Calculated properties

rVV10 predicts that Ge₄SSe₂Te in Pm has a formation energy of -0.24 eV per atom.
SCAN gives Hf substituting for Ca in CaPt4Si2 in P42/mnm (1 in 4) (remark: doubtful: it includes the strain energy of another functional's geometry) a substitution energy of 0.77 eV.